| Compound | Space group | System | Theory | Remark | Result |
|---|---|---|---|---|---|
| bare, unpassivated (10$\bar{1}$0) AlN | - | Cl atom (bonded to Al of the surface) of reacted Si2Cl6 (split into Cl4Si2 (on Al and N) and 2 × Cl (on Al)), surface coverage 1.08 nm⁻² | r2SCAN on r2SCAN+rVV10 geometries | other products may be lower | Q$_{Bader}$ of Cl (ground state) -0.83 e; Q$_{Bader}$ of Cl (final state, incl. core-hole charge) -0.02 e; change in adsorbate Bader electron population from the ground state to the core-hole state (overestimates electron transfer) 0.16 |
| reaction Al(CH3)3* → Al(CH3)2* + CH3* on Al-terminated RuAl(100) precovered with 1.9 dmbd per nm² | - | 1.61 nm² cell, dmbd: 2,3-dimethylbutadiene | harmonic transition-state theory on RPBE//rev-vdW-DF2 | - | decadic logarithm of the forward rate coefficient in s⁻¹ at 200 °C 2.1; decadic logarithm of the forward rate coefficient in s⁻¹ at 300 °C 4.1; decadic logarithm of the forward rate coefficient in s⁻¹ at 400 °C 5.5; log10(reaction probability per collision from the gas) at 300 °C, site blocking by the layer ignored -16.3 |
| amorphous In-Ga-Zn oxide (In:Ga:Zn = 3:1:1) | - | O atom (bonded to 3 In and 1 Zn; 3.00 Å from the defect) at an O vacancy (charge +2; the missing O was bonded to 3 In and 1 Zn; nearest metals In at 2.2 Å, In at 2.4 Å, Zn at 2.7 Å, In at 2.7 Å and Zn at 2.9 Å) | r2SCAN | not checked against measurements; a learned potential made the glass; without the cell's charged background, about 0.2 eV higher per unit of positive charge; with the core hole its sign may differ | ΔE$_{B}$(O 1s, initial state) with respect to the pristine-film O average -0.03 eV; initial-state contribution to the O 1s binding energy shift, referenced to the same atom with no defect present 0.11 eV |
| interstitial H near the interface of amorphous La2O3 on amorphous HfO2 | - | 2.6 Å into the amorphous HfO2 from interface 1, bonded to 1 O at charge +1, bonded to 1 Hf + 2 La at charge -1 | r2SCAN | one site in one model; shallow levels aren't counted; its depth differs with its charge | stable charge state at the a-La$_{2}$O$_{3}$ VBM 1 e; stable defect charge for the Fermi level at the bottom of the conduction band of amorphous La$_{2}$O$_{3}$ -1 e |
| h-boron nitride | No. 194 | H–O defect pair (H$_{\mathrm{i}}$–O$_{\mathrm{N}}$), at the measured lattice, charge +1, Cs symmetry, atom: the defect's O, with 3 B as neighbours | r2SCAN | - | largest principal self-force constant with all other atoms frozen 39.2 eV/Å²; on-site force constant along the intermediate principal axis (all other atoms fixed) 33.2 eV/Å²; smallest eigenvalue of the on-site force-constant matrix with all other atoms held fixed 8.28 eV/Å² |
| bixbyite diindium trioxide | - | Zr–Mg defect pair (Zr$_{\mathrm{In}}$–Mg$_{\mathrm{In}}$), charge +1, spin 1/2, on the In site with 6 O at a mean 2.18 Å and the In site with 6 O at a mean 2.19 Å, about C1 symmetry, nucleus: O with 1 Mg at 2.19 Å and 2 In at 2.19 to 2.29 Å, with the most spin | HSE06 | - | net p-electron spin within the atom's projector augmented-wave sphere 0.634 electrons |
| the reaction SiBr2Cl2* → SiBrCl2* + Br* on Si-terminated ZrSi2(021) (axes c < a < b) | - | - | harmonic transition-state theory on RPBE//rev-vdW-DF2 | DFT didn't follow the whole path; the reactant is unbound in this method, so this means little | decadic logarithm of the forward rate coefficient in s⁻¹ at 200 °C 6.8; decadic logarithm of the forward rate coefficient in s⁻¹ at 300 °C 7.8; decadic logarithm of the forward rate coefficient in s⁻¹ at 400 °C 8.5 |
| a Si dangling bond (backed by one Ge, one O and one Si) near the interface of HfO2/SiO2 on Si0.75Ge0.25(001) strained to Si | - | 0.6 Å into the Si0.75Ge0.25 from interface 1, the upper (001) face of Si0.75Ge0.25 against SiO2, total charge 0, reaction: Si• + H2O → Si-OH + H | r2SCAN + transition-state theory with a kT/h prefactor | one path at one site in one model; the released atom ends up bonded, not free; an end point may not be fully relaxed; the products have a lower arrangement; not checked against measurements | log10 of the backward rate constant in s⁻¹, including ZPE correction, at 125 °C 5.8; log10 of the backward rate constant in s⁻¹, including ZPE correction, at 400 °C 8.9 |
| bilayer GaSe-structure In$_{2}$SSe in AbbA CbbC stacking with Se faces meeting at the interface (S-In-In-Se below, Se-In-In-S above) | - | stacking sequence read from the bottom up, capital letters denote anions | rev-vdW-DF2 | not checked against measurements | interlayer shear mode frequency in the rigid-layer approximation 13.8 cm⁻¹; layer-breathing phonon frequency with the layers treated as rigid 23.2 cm⁻¹ |
| Sc at the Mo(110)/TiN(001) coincidence interface | - | one solute per 0.84 nm² of interface, lattice-matched at 12:10 surface cells with a 26.2° twist, mismatch strain of -1.9% and -4.1% taken up by TiN | RPBE | the same calculation in r2SCAN missed its lab check; an idealized interface, with no sites tried inside the TiN; the fracture surfaces are metastable | change in ideal work of separation per segregant atom, Rice-Wang thermodynamic model, segregant on the Mo fracture surface (negative if embrittling) -0.59 eV |
| indium gallium oxide (amorphous, 1 In per 2 Ga) | - | O atom (neighbours Ga at 1.85 Å (which has 4 O), Ga at 1.87 Å (4 O), In at 2.21 Å (5 O); 3.74 Å from the defect) at an O vacancy holding one H (charge +1; as H on metal; the missing O was bonded to 1 In and 2 Ga; nearest metals Ga at 1.8 Å, Ga at 1.9 Å, In at 2.1 Å, Ga at 3.0 Å and Ga at 3.3 Å) | r2SCAN ΔSCF | not checked against measurements; a learned potential made the glass; without the cell's charged background, about 0.2 eV higher per unit of positive charge | O 1s core-level binding energy shift relative to the O average in the defect-free film 0.35 eV |
| amorphous Zn2SiO4 | - | reaction Zn-O + CH3OH → Zn-OCH3 + H-O of one molecule with one Zn-O bond, at one 1.94 Å bond picked for a low transition state, with the attacked Zn bonded to 4 O, and the leaving O to 1 Si and 2 Zn at angles of 91° and 164° to the bond | PBE0-D3(BJ) on r2SCAN+rVV10 geometries | a learned potential made the glass | calculated electronic gap of the cell at k = 0 before the gas molecule enters 4.80 eV; calculated E$_{g}$(Γ) of the cell in the reactant complex 4.94 eV |
| bilayer of a-HfO$_{2}$ on top of a-SiO$_{2}$ | - | interstitial O (charge +2; 1.8 Å into the amorphous HfO2 from the interface; nearest its centre are O at 0.0 Å, Hf at 2.1 Å and Hf at 2.2 Å) in a stack | PBEsol on HSE06 geometries | atoms' shifts narrowly missed their lab check; one small model of the interface; includes a wider rearrangement of the stack; atoms move off their sites | initial-state shift in the 2p binding energy of one silicon atom caused by the defect centered 3.3 Å away 0.65 eV; defect-induced O 1s core-level binding energy shift (initial-state approximation, single atom at 3.4 Å from the defect centre, lower-valued of 2 groups there) 0.53 eV; initial-state O 1s core-level shift (CLS) in binding energy due to the defect for a single atom at 3.4 Å from its centre (higher in value of 2 inequivalent sites there) 0.63 eV |
| gaseous ZnHI | - | name: hydridoiodozinc | G0W0@ωB97X-D3(BJ)//ωB97X-D3(BJ) | - | negative of the energy of occupied level 1 relative to vacuum, counted from the highest, degenerate levels grouped 9.9 eV |
| quartz (silicon(IV) oxide) | No. 154 | Na–Al defect pair (Na$_{\mathrm{i}}$–Al$_{\mathrm{Si}}$), charge +1, spin 1/2, about C1 symmetry, nucleus: Al with 4 O at 1.68 to 1.81 Å, part of the defect, 1.81 Å from the atom with the most spin | DD-PBE0 on HSE06 geometries | HSE06, which gave the structure, may spread the hole too far; the isotropic part lacks core polarization | ²⁷Al Fermi contact coupling A$_{iso}$ -30.4 MHz; ²⁷Al anisotropic hyperfine constant b (A∥ = a + 2b) 0.98 MHz |
| SiH$_{3}$SiH$_{2}$ adsorbed on Br-precovered (7.9 nm⁻²) Si-terminated TaSi$_{2}$(10$\bar{1}$2) | - | 1.53 nm² surface supercell | optB88-vdW//rev-vdW-DF2 | the same calculation in rev-vdW-DF2 missed its lab check on clean surfaces; the surface itself rearranges; an adsorbed state may be short-lived; the layer has a lower arrangement that the search missed; may include a further rebuilding of the surface | formation energy with SiH$_{4}$(g) and H$_{2}$(g) as reference states 0.58 eV |
| 3C-carborundum | No. 216 | Au interstitial (Au$_{\mathrm{i}}$) | r2SCAN | the guest may have taken a host atom's site; this charge state isn't settled | Bader charge on Au for defect charge state q = +3 0.06 e |
| hydroxylated monoclinic HfO2(001), with 7.6 bridging OH per nm², then modified (added HF: 0.9 per nm²) | - | recoil ejection of F from the surface, fluorine at a depth of 0.08 Å from the slab's highest atom, attached through 1 F–Hf bond, recoiling perpendicularly outward, 0 K, 1.06 nm² cell | HSE06 on r2SCAN geometries | not checked against measurements | energy required to fully detach neutral F without re-optimisation of any atomic positions 6.97 eV |
| shorted FeCAP made of (001)-oriented Pca21 HfO$_{2}$ and W(110) electrodes | - | 8 cation planes thick, bcc W strained to fit the film, abrupt single-domain model, polarization counted from cubic fluorite, with 1/2 N added for each outermost cation at its top interface, at the top electrode | PBEsol on r2SCAN+rVV10 geometries | the same calculation in r2SCAN+rVV10 missed its lab check; includes any change in the interface's bonding | switching-induced shift of the electron injection barrier (P away from minus toward the electrode) -0.05 eV |
| Li+Si co-substituted AlN in the zinc blende structure (cation site fractions: Li 8.33%, Si 16.7%) | - | zero external stress, random alloy modelled by one Al$_{36}$Si$_{8}$Li$_{4}$N$_{48}$ SQS | r2SCAN+rVV10 | not checked against measurements | a-axis lattice constant 4.340 Å |
| ordered Hf$_{0.5}$Zr$_{0.5}$O$_{2}$ | No. 7 | O self-interstitial (O$_{\mathrm{i}}$), total spin moment of 1 μB in the -1 charge state and 0 μB in the -2 charge state | r2SCAN | one charge is never the lowest (negative U); this method missed its lab check | ε(-2/-1) − E$_{v}$ 1.07 eV; E$_{c}$ − ε(-2/-1) 3.40 eV |
| β-Si$_{3}$N$_{4}$(0001) with NH$_{2}$ and NH coverages of 6.0 and 6.0 nm⁻² | - | band of the antisymmetric N-H stretch of hydrogen-bonded NH2 bonded to Si (one mode per cell) at the reacting site after the step N-H* + Ru(EtCp)(dmpd) → N-Ru(EtCp)* + Hdmpd (dmpd = 2,4-dimethylpentadienyl), 1.5 nm² supercell | rev-vdW-DF2 | such values missed their lab check in r2SCAN+rVV10; the product may have lower forms | harmonic wavenumber 3452 cm⁻¹ |
| B4 zinc monoxide | - | Ru-on-Zn substitution (Ru$_{\mathrm{Zn}}$), charge state 0, S = 2, approximately Cs symmetry | r2SCAN on HSE06 geometries | - | total oxygen spin population 0.72 electrons; total ruthenium spin population 3.18 electrons; total zinc spin population 0.10 electrons |
| amorphous In-Ga-Zn oxide (In:Ga:Zn = 1:3:2) | - | O atom (bonded to 1 In and 2 Zn at 1.88 to 2.07 Å), defect-free, quenched sample 8 | r2SCAN with semicore states | such values missed their lab check; a learned potential made the glass | ¹⁷O QCC (C_Q) 5.42 MHz |